Simulation summary

| Compound | Case | Theory | Calculated minimum direct G0W0 band gap without excitonic effects [eV] |
|---|---|---|---|
| hafnon (hafnium orthosilicate) | gap: G0W0 | G0W0 from r²SCAN | 8.60 |